{"formula": "α-cristobalite SiO2(101) with 4.9 single silanols per nm²", "case": "Fe atom (in C5H5FeO3; bonded to 3 C, and to 2 O of the surface) of the adsorbed product of the step O-Fe(C5H5)* + O3 → O-Fe(C5H5O3)* (earlier: FeCp2 binds at O-H and loses Cp as CpH), coverage 0.61 per nm²", "xc": "HSE06 ΔSCF on r²SCAN+rVV10 geometries", "remark": "its lab check passed, but had no case like this; its calibration, in a metal, may not carry over; the product may have lower forms; less sure, as electrons probably drifted into a level that the hole pulls down; about the mean of a spin-split line; less sure for a transition metal in a compound", "Fe 2p3/2 binding energy (referenced to the vacuum level of the adsorbate-free surface, calibrated to one measured line) [eV]": 714.62}